Simulation summary

We ran PBE0-D3(BJ) on r²SCAN+rVV10 geometries on the reaction Sn-O + H2 → Sn-H + H-O of one molecule with one Sn-O bond in ZnSnO3 in non-crystalline form (at one 2.11 Å bond chosen for a low-lying TS, where the attacked Sn has 6 O neighbors and the leaving O has 1 Zn and 2 Sn, at 116° and 133° to the bond) (remark: the same calculation in r2SCAN+rVV10 missed its lab check on reaction energies; a learned potential made the glass; other bonds change too; the search is unsure in glasses with a metal; reducing the cations instead may be far more favourable; the molecule falls apart with no barrier; includes a lasting rearrangement of the glass) and found that its net reaction energy E_rxn (reference: molecule in vacuum and empty glass matrix, negative values favorable) is 0.29 eV.
We ran r²SCAN+rVV10 on the reaction Si-Si + H2 → Si-H + H-Si of one molecule with one Si-Si bond in Si-rich hydrogenated amorphous silicon nitride (a-SiN:H, 13 at.% H, Si52N56H16 supercell) (avg. over 3 typical bond sites) (remark: this method missed its lab check on reaction energies; the glass is a bond-switching model) and found that its net reaction energy E_rxn (reference: molecule in vacuum and empty glass matrix, negative values favorable) is 0.17 eV.
We ran RPBE//r²SCAN+rVV10 on the reaction PH3(g) → PH2* + H* (dissociative adsorption; PH2 goes to the Al rest atom and H to the Al adatom) at an adatom and the nearest rest atom (bare Al and bare Al) on clean AlN(0001) (2×2) Al-adatom surface (1.00 nm² supercell) (remark: not checked against measurements; one fragment hasn't reached its own site; other bonds change too) and found that its reaction energy ΔE (separated reactants → product) is -1.41 eV.
When the reaction SnH2* → Sn* + H2(g) (elimination from an adsorbed fragment; the group's H leaves with one of its own H atoms) bridging neighbouring atoms of two dimers in one row (Ge and Ge) on otherwise clean Ge(001)-2×1 (2.56 nm² cell) is calculated with r²SCAN+rVV10 (remark: not checked against measurements; a state with two lone dangling bonds may have a lower, spin-polarized form; the surface rearranged as it relaxed), the net reaction energy to the desorbed, separated products is 0.15 eV, the energy change of reaction up to the adsorbed products is 0.08 eV and the E_des of the gaseous product is 0.07 eV.